compound, space group, case, method, remark, result
Cu2Sb, P4/nmm, -, DFT (PBEsol), -, bulk modulus 110 GPa
epsilon-Co3N, -, -, r2SCAN+DMFT at 600 K with a fixed double counting, -, resistivity change with the assumed scattering rate scaled by 0.1 38 %; DMFT power factor in the paramagnetic state at 600 K 0.0 μW/(cm K²); electronic contribution to the thermal conductivity of the paramagnetic phase at 600 K (DMFT) 18.7 W m⁻¹ K⁻¹
strontium indium nitride SrIn2N2, "R-3m, No. 166", -, DFT (r2SCAN), -, modulus of rigidity 61 GPa; modulus of elasticity 153 GPa
indium tin oxide In3SnO6, "R-3, No. 148", no spin, DFT (r2SCAN), -, V/N 13.5 A^3/atom
Cr23C6-type Al3B6Co20, -, -, DFT (r2SCAN), -, bulk modulus 213 GPa
wurtz-stannite Cu2MgS4Si, -, -, Boltzmann equation in r2SCAN, -, "off-diagonal fraction κOD/κL at 300 K (BTE, r2SCAN) 3.66 %; r2SCAN Boltzmann-transport lattice thermal conductivity anisotropy (highest/lowest direction) at 300 K 1.30; r2SCAN BTE phonon thermal conductivity κph in the direction of poorest heat conduction at 300 K 4.15 W m⁻¹ K⁻¹; average relative linewidth ⟨Γ/ω⟩ at 300 K from the r2SCAN phonon Boltzmann equation 2.69 %; directionally averaged lattice thermal conductivity κL at 300 K from the r2SCAN phonon BTE 4.84 W m⁻¹ K⁻¹"
WC-type TeZr, -, -, DFT (r2SCAN), -, light transmittance τv of a layer of thickness 10 nm under daylight illumination 31 %; plasmonic quality factor −ε1/ε2 at 532 nm 0.00; R(532 nm) 43 %; polarization contrast in reflectance at 532 nm 8 points
V2IrC, P63/mmc, spin-orbit: if heavy, "Eliashberg theory (on r2SCAN's linear response, with PBEsol's spin-orbit correction)", -, "Tc from the isotropic Eliashberg equations using r2SCAN with any SOC correction applied 0.4 K; anisotropic Eliashberg Tc (r2SCAN, with any spin-orbit correction) 0.5 K; electron-phonon coupling constant 0.392; ω_log 27.3 meV; linear specific heat coefficient γel (r2SCAN, incl. any SOC correction) 8.29 mJ/(mol K²); intrinsic London penetration depth from r²SCAN, with any correction for spin-orbit coupling 52 nm"
intermetallic ZrNiIr, "P63/mmc, No. 194", -, DFT (r2SCAN), -, modulus of rigidity 71 GPa; modulus of elasticity 192 GPa
strontium indium phosphide SrIn2P2, "P63/mmc, No. 194", -, hybrid DFT (HSE06), -, static dielectric constant 15.8
Pt3Ag5, R-3m, -, DFT (r2SCAN), -, bulk modulus 159 GPa
intermetallic Mg8In(001) surface, "C2/m, No. 12", -, DFT (r2SCAN), -, surface formation energy 0.54 J m-2
niobium silicide Nb3Si, "I-4, No. 82", -, "r2SCAN, for the best-conducting or the mean polarisation", above a zero of ε1 at 0.44 eV that is too damped to count, lowest plasmon resonance energy (max-conductivity or avg. polarization) 19.93 eV
Bi4F2OSr8, "I4/mmm, No. 139", -, "r2SCAN with the gap of HSE06, with independent particles", -, imaginary refractive index k of the film at 248 nm 1.98; film n at 248 nm 1.78
gallium aluminum phosphide GaAl2P3, "Imm2, No. 44", temperature: 300, Boltzmann equation in r2SCAN, -, "average κL (r2SCAN, 300 K) 45.7 W m⁻¹ K⁻¹; r2SCAN BTE phonon thermal conductivity κph in the direction of poorest heat conduction at 300 K 41.02 W m⁻¹ K⁻¹; r2SCAN Boltzmann-transport lattice thermal conductivity anisotropy (highest/lowest direction) at 300 K 1.31; average relative linewidth ⟨Γ/ω⟩ at 300 K from the r2SCAN phonon Boltzmann equation 0.40 %; off-diagonal fraction κOD/κL at 300 K (BTE, r2SCAN) 0.22 %"
lutetium gold sulfide LuAuS2, "P63/mmc, No. 194", -, hybrid DFT (HSE06), -, computed minimum direct energy gap 2.89 eV
quadruple perovskite Cu3LaO12Ru4, -, -, DFT (r2SCAN), -, modulus of rigidity 91 GPa; modulus of elasticity 241 GPa
scandium indium selenide ScInSe2, "R-3m, No. 166", -, DFT (r2SCAN), -, static dielectric constant 46.6
Ca3AlN3, P21/c, "temperature: 300, mass of: Al, mass: 181.0", "Boltzmann equation in the hybrid HSE06, with Al's mass set to 181", -, "off-diagonal share of the phonon thermal conductivity at 300 K in an HSE06 BTE calculation with the mass of one atomic species changed 17.49 %; proportion of heat-carrying phonon scattering due to 4-phonon interactions at 300 K (Peierls-Boltzmann equation, HSE06 hybrid functional, one element assigned a different mass) 8.6 %; MFP above which phonons carry half of the heat at 300 K (HSE06 Boltzmann transport, mass of one element altered) 28.9 nm; κL along a at 300 K (HSE06 BTE, one element's mass changed) 3.30 W m⁻¹ K⁻¹; κph,b (300 K, HSE06 BTE, modified mass for one atomic species) 3.28 W m⁻¹ K⁻¹; lattice thermal conductivity along the c axis at 300 K (BTE, HSE06) with the atomic mass of one element altered 3.45 W m⁻¹ K⁻¹"
Hf2ON2, P1, -, hybrid DFT (HSE06), -, computed minimum direct energy gap 3.29 eV; computed fundamental gap including spin–orbit effects 3.08 eV; calculated density 10.48 g/cm3; decomposition energy ΔEd (compound minus competing phases) 8 meV per atom
P3SY4, "I4/mmm, No. 139", -, r2SCAN+rVV10, -, V/N 22.2 A^3/atom
Sc5Se4Si, "I4/m, No. 87", -, DFT (PBEsol), -, V/N 19.7 A^3/atom
clinopyroxene O3SiZn, "C2/c, No. 15", -, DFT (r2SCAN), -, "lattice thermal conductivity κa at 300 K from r2SCAN BTE calculations 2.40 W m⁻¹ K⁻¹; BTE-calculated b-direction phonon thermal conductivity κph at 300 K in r2SCAN 2.33 W m⁻¹ K⁻¹; phonon thermal conductivity along the c axis at 300 K from r2SCAN Boltzmann transport calculations 5.28 W m⁻¹ K⁻¹; phonon mean free path at 50% cumulative lattice thermal conductivity at 300 K (BTE, r2SCAN) 9.6 nm; average LTC at 300 K excluding isotope scattering, from r2SCAN Boltzmann transport calculations 3.59 W m⁻¹ K⁻¹; r2SCAN BTE 4ph share of heat-carrying phonon scattering at T = 300 K 15.5 %"
GeS3Tl2, "P-1, No. 2", -, hybrid DFT (HSE06), -, heat of formation -0.47 eV atom⁻¹
indium sulfide In2S, "P-3m1, No. 164", -, linear response in PBEsol, -, electron-phonon coupling constant 0.98
columbite-type MgV2O6, Pbcn, -, DFT (r2SCAN), -, "lattice thermal conductivity κa at 300 K from r2SCAN BTE calculations 4.39 W m⁻¹ K⁻¹; BTE-calculated b-direction phonon thermal conductivity κph at 300 K in r2SCAN 3.70 W m⁻¹ K⁻¹; phonon thermal conductivity along the c axis at 300 K from r2SCAN Boltzmann transport calculations 7.05 W m⁻¹ K⁻¹; phonon mean free path at 50% cumulative lattice thermal conductivity at 300 K (BTE, r2SCAN) 18.7 nm; average LTC at 300 K excluding isotope scattering, from r2SCAN Boltzmann transport calculations 5.10 W m⁻¹ K⁻¹; r2SCAN BTE 4ph share of heat-carrying phonon scattering at T = 300 K 5.0 %"
radium germanide Ra2Ge, "Fm-3m, No. 225", (110) surface, DFT (r2SCAN), -, workfunction 2.22 eV
cerium zinc germanide CeZnGe, "P63/mmc, No. 194", -, DFT (r2SCAN), -, V/N 22.3 A^3/atom
molybdenum rhodium silicide MoRhSi, "Pnma, No. 62", -, DFT (r2SCAN), -, heat of formation -0.58 eV atom⁻¹
L10 CuNi, -, -, "r2SCAN, Reuss's bound at 300 K", -, Reuss bulk modulus KR at 300 K (r2SCAN) 179.0 GPa
Y10Ge3Si3, P-62m, -, DFT (r2SCAN), -, V/N 25.0 A^3/atom
Ti6TaRh5, Immm, (001) surface, DFT (r2SCAN), -, workfunction 4.37 eV